First-principles data

| Crystal | Theory | Remark | Barrier to pass through the sheet from where it lands (from above) [eV] | Barrier to pass through the sheet from where it lands (from below) [eV] |
|---|---|---|---|---|
| one niobium atom on an unsupported InSe monolayer with one selenium vacancy on the upper side | HSE06+rVV10 on r2SCAN+rVV10 geometries | not checked against measurements; a trap on the path costs more to leave; from below, a trap on the path costs more to leave; the highest hop lies on one face, not in the crossing; assumes that the spin changes freely | 1.60 | 0.67 |